formula; space group; system; method; computed band gap with spin-orbit coupling [eV]; computed excess of the least direct gap over the band gap with spin-orbit coupling [eV]
Na3Cu3SeS2; Cmcm; gap: HSE06, wavelength: 589, thickness: 500; HSE06 (with r2SCAN's spin-orbit coupling added); 1.44; 0.00